Computed values

Formula; Space group; Case; Method; Remark; net magnetic moment μ [μB/atom]
(100) RhCo surface; I41/amd; 5.4 Å thick; DFT-r2SCAN; -; 1.60
Fe4Zn3; -; film, in (001) orientation,, roughly 10 Å in thickness, corresponding to a {100} face of the cubic parent; SCAN+rVV10; -; 1.33
(100) FePt3 surface; I4/mmm; 3.9 Å thick; DFT (LDA); -; 1.10
NiC4N2H8O4; C2/m; sheet, 2 layers; rVV10; -; 0.11
KReCl6; Fm-3m; -; DFT-PBEsol; -; 0.25
α-Co2Si; -; -; DFT-HSE06; doubtful: the cells may be in different spin or electronic states, so their differences needn't come from the stated change; 0.61
MnCo4Ni4; I4/mmm; -; DFT-r2SCAN; -; 1.52
MnFeIr4Ga8; C2/m; -; DFT-HSE06; -; 0.44
YNiSiN; -; (100) film, about 7 Å thick (on the ordered crystal's own axes), with Cu for the outermost Ni; DFT (LDA); doubtful; 0.00
MnAu3; I4/mmm; (100) surface, 4.0 Å film; DFT (LDA); -; 1.10
Y2FeGa6; Fm-3m; -; PBEsol+SOC; -; 0.18
VSn2S4Se2; C2/m; -; BEEF-vdW; -; 0.11
VSiSb; P4/nmm; (100) surface, 8.8 Å film; DFT-PBEsol; -; 0.14
MgCr5TeSe7; R3m; -; DFT-r2SCAN; -; 1.14
Gd2Si2O7; P21/c; -; vdW-DF2; -; 1.27
AuCu3-type USn3; -; -; r2SCAN+SOC; "not the ground state; doubtful"; 0.48
(100) V9Ir surface; C2/m; 6.0 Å thick; DFT-r2SCAN; doubtful; 0.74
(10-10) GdPdSb surface; P63mc; 15.8 Å thick; BEEF-vdW; -; 2.33
CaCrMoO6; Cm; -; DFT-PBEsol; -; 0.22
CaCoF4; I41/a; (001) surface, 5.5 Å film; HSEsol; -; 0.50
(010) FeCoSi surface; Pnma; 5.6 Å thick; DFT-HSE06; -; 1.44
(10-10) TaCrAlC surface; P63mc; 5.1 Å thick; DFT-r2SCAN; -; 0.61
CuC4N6; P42/mnm; -; LDA+U; -; 0.09
(10-10) PtNi5 surface; P-3m1; 4.4 Å thick; DFT-HSE06; -; 0.87